Computed values

At the vdW-DF-C09 level, MgTi2O4 spinel in #227 shows a near-Fermi-level density of states (DOS, window half-width ≈ 0.4 eV) of 0.591 states/eV per atom.
At the PBEsol level, SrThF6 in #225 shows an ε_s of 5.1.
According to MS2, Cu2GaSi in #123 (on the lattice of Ni2GaSi) (remark: doubtful) has an average band velocity magnitude at E_F of 8.794 10⁵ m/s.
According to LDA (VWN), palladium ditelluride in #164 has a near-Fermi-level density of states (DOS, window half-width ≈ 0.2 eV) of 0.489 states/eV per atom and an average band velocity magnitude at E_F of 6.326 10⁵ m/s.